formula	space group	theory	plasma frequency [eV]	rms Fermi velocity [×10⁵ m/s]	resistivity times mean free path [×10⁻¹⁶ Ω m²]	lowest plasma frequency [eV]	highest plasma frequency [eV]	resistivity times mean free path along best axis [×10⁻¹⁶ Ω m²]
Y4Ru2Cu	R-3m	r2SCAN	3.21	4.24	20.9	2.85	3.37	19.1